Computed values

| Compound | Symmetry | Method | Remark | Enthalpy of mixing ΔH_mix from the P4/nmm end members HgTlCl and CdTlCl [meV/atom] |
|---|---|---|---|---|
| CdHg3Tl4Cl4 | I-42m, tetragonal | r2SCAN+SOC | doubtful: it includes the strain energy of another functional's geometry | -4.971 |
| CdHgTl2Cl2 | P-4m2 | HSE | - | -3.437 |